Calculated properties

Crystal & Functional & Remark & Result \\
\hline
single Ru adatom on the Ru(10$\bar{1}$0) surface & r2SCAN+rVV10 & this method missed its lab check on barriers; functionals disagree on its spin; the slab's magnetism may be an artefact & lowest hopping diffusion barrier 0.441 eV; E$_a$ for hopping along the second-fastest diffusion direction 1.334 eV; exchange diffusion barrier with a surface atom 1.822 eV \\
single Ir atom adsorbed on Mo(110) & r2SCAN+rVV10 & this method missed its lab check on barriers & lowest hopping diffusion barrier 0.794 eV \\
a single Au adatom on bare β-Si3N4(0001) & HSE06//r2SCAN+rVV10 & the same calculation in r2SCAN+rVV10 missed its lab check on barriers; the surface is metastable, as it has a lower form & lowest hopping diffusion barrier 1.542 eV \\
a single Rh adatom on bare MgO(100) & rev-vdW-DF2 & the same calculation in r2SCAN+rVV10 missed its lab check on barriers & lowest hopping diffusion barrier 0.138 eV \\
isolated Al adatom on the clean (010) surface of NiSi (space group Pnma, shortest axis b) & r2SCAN+rVV10 & this method missed its lab check on barriers; the thin slab distorts; the surface is metastable, as it has a lower form & lowest hopping diffusion barrier 0.869 eV \\
single Al adatom on Al(111) at +1.5% biaxial strain & r2SCAN+rVV10 & not checked against measurements & lowest hopping diffusion barrier 0.055 eV \\
lone Cu adatom on an Au-doped Cu(100) surface (1/4 of top-layer sites substituted) & RPBE & not checked against measurements; the added element's arrangement is assumed & lowest hopping diffusion barrier 0.522 eV; exchange diffusion barrier with a surface atom 0.564 eV \\
a single Cu adatom on Ir(100) & RPBE & the same calculation in r2SCAN+rVV10 missed its lab check on barriers & lowest hopping diffusion barrier 0.587 eV \\
single N adatom on 1L-MoS$_2$ & r2SCAN+rVV10 & this method missed its lab check on barriers; the adatom is metastable, as it's lower once it enters or rearranges the surface & lowest hopping diffusion barrier 1.170 eV \\
adsorbed Mo monomer on clean θ-TaN(0001) (Ta-terminated) & r2SCAN+rVV10 & this method missed its lab check on barriers; the program warned about an electronic state; the slab's magnetism may be an artefact & lowest hopping diffusion barrier 0.305 eV \\
a single Zn adatom on bare GaN(10-10) & GGA-PBEsol & the same calculation in r2SCAN+rVV10 missed its lab check on barriers & lowest hopping diffusion barrier 0.594 eV; E$_a$ for hopping along the second-fastest diffusion direction 0.875 eV \\
isolated Cu adatom on W(110) whose top layer contains Zr at a fraction of 1/4 & GGA-PBEsol & not checked against measurements; the added element's arrangement is assumed & lowest hopping diffusion barrier 0.772 eV \\